First-principles data

When Pd<sub>4</sub>Au<sub>3</sub> (space group C2/m) is calculated with DFT (PBEsol), the DOS within ~0.4 eV of E<sub>F</sub> is 1.123 states/eV per atom.
We ran HSEsol on an indium dopant on a zinc site in SrAgZnSi<sub>2</sub> (space group I-4m2) (site fraction 1/5) and found that its DOS within ~0.4 eV of E<sub>F</sub> is 0.184 states/eV per atom.